crystal	space group	method	result
SrAgSi₃	Fmm2, #42	SG4	density of states within about 0.4 eV of the Fermi level 0.253 states/eV per atom
In₂CO	I4̄2d, #122	HSE06	volume 16.3 Å³ per atom